Computed values

Task: estimate the r2SCAN+U result for Ca2CuF6 (P4_2/mnm).
Answer: n(Cu 3d) per atom summed over filled states 9.1, occupied Cu 3d band centre relative to the VBM -2.88 eV, n(F 2p) per atom summed over filled states 5.8 and occupied F 2p band centre relative to the VBM -2.64 eV

Q: What does DFT (r2SCAN) give for Mg2Ir3Zn6 (C2/m)?
A: The n(Ir 5d) per atom summed over filled states is 8.6, the centroid of the occupied Ir 5d PDOS (E_F = 0) is -2.43 eV, the n(Zn 3d) per atom summed over filled states is 10 and the centroid of the occupied Zn 3d PDOS (E_F = 0) is -7.44 eV.

Task: estimate the r2SCAN+rVV10 result for Ba4ZnGa (P4/mmm).
Answer: n(Ga 4p) per atom summed over filled states 3.0 and centroid of the occupied Ga 4p PDOS (E_F = 0) -0.97 eV

Task: estimate the DFT (r2SCAN) result for full-Heusler Fe2NbAl (Fm-3m).
Answer: n(Fe 3d) per atom summed over filled states 7.0, occupied Fe 3d band centre relative to the VBM -1.62 eV, n(Nb 4d) per atom summed over filled states 4.3, occupied Nb 4d band centre relative to the VBM -2.95 eV, n(Al 3p) per atom summed over filled states 2.4 and occupied Al 3p band centre relative to the VBM -3.27 eV

Task: estimate the DFT (r2SCAN) result for Ti2PtCu (P2_1/m).
Answer: n(Ti 3d) per atom summed over filled states 2.9, centroid of the occupied Ti 3d PDOS (E_F = 0) -1.93 eV, n(Pt 5d) per atom summed over filled states 8.9, centroid of the occupied Pt 5d PDOS (E_F = 0) -4.28 eV, n(Cu 3d) per atom summed over filled states 9.6 and centroid of the occupied Cu 3d PDOS (E_F = 0) -3.45 eV

Task: estimate the r2SCAN+rVV10 result for C17H14NOP (P-1).
Answer: n(O 2p) per atom summed over filled states 4.7, occupied O 2p band centre relative to the VBM -3.11 eV, n(N 2p) per atom summed over filled states 3.6 and occupied N 2p band centre relative to the VBM -6.42 eV

Task: estimate the r2SCAN+rVV10 result for TlAg2AsCl6 (R3).
Answer: n(Tl 6s) per atom summed over filled states 2.0, occupied Tl 6s band centre relative to the VBM -3.67 eV, n(Tl 6p) per atom summed over filled states 0.8, n(Ag 4d) per atom summed over filled states 9.9, occupied Ag 4d band centre relative to the VBM -1.91 eV and n(As 4s) per atom summed over filled states 2.0

Task: estimate the DFT (r2SCAN) result for Rb2Si3B2O10 (Fdd2).
Answer: n(O 2p) per atom summed over filled states 5.1 and occupied O 2p band centre relative to the VBM -2.62 eV

Q: What does DFT (r2SCAN) give for TaNiIrZn (F-43m)?
A: The n(Ta 5d) per atom summed over filled states is 4.2, the centroid of the occupied Ta 5d PDOS (E_F = 0) is -3.51 eV, the n(Ni 3d) per atom summed over filled states is 8.8, the centroid of the occupied Ni 3d PDOS (E_F = 0) is -2.59 eV, the n(Ir 5d) per atom summed over filled states is 8.1 and the centroid of the occupied Ir 5d PDOS (E_F = 0) is -3.69 eV.

Q: What does DFT (r2SCAN) give for La2Pd4Ga3Sb (P-4m2)?
A: The n(Ga 4s) per atom summed over filled states is 1.2, the centroid of the occupied Ga 4s PDOS (E_F = 0) is -6.56 eV, the n(Ga 4p) per atom summed over filled states is 2.1, the centroid of the occupied Ga 4p PDOS (E_F = 0) is -2.73 eV, the n(Sb 5s) per atom summed over filled states is 1.5 and the centroid of the occupied Sb 5s PDOS (E_F = 0) is -10.07 eV.

Task: estimate the DFT (r2SCAN) result for Ca2Pd4Sb3 (Cmce).
Answer: n(Pd 4d) per atom summed over filled states 9.5, centroid of the occupied Pd 4d PDOS (E_F = 0) -3.30 eV, n(Sb 5s) per atom summed over filled states 1.7, centroid of the occupied Sb 5s PDOS (E_F = 0) -9.84 eV, n(Sb 5p) per atom summed over filled states 3.7 and centroid of the occupied Sb 5p PDOS (E_F = 0) -3.65 eV

Q: What does DFT (r2SCAN) give for YNb2Ru5B2 (Cmmm)?
A: The n(Y 4d) per atom summed over filled states is 2.1, the centroid of the occupied Y 4d PDOS (E_F = 0) is -2.46 eV, the n(Nb 4d) per atom summed over filled states is 3.9, the centroid of the occupied Nb 4d PDOS (E_F = 0) is -2.85 eV, the n(Ru 4d) per atom summed over filled states is 7.2 and the centroid of the occupied Ru 4d PDOS (E_F = 0) is -2.71 eV.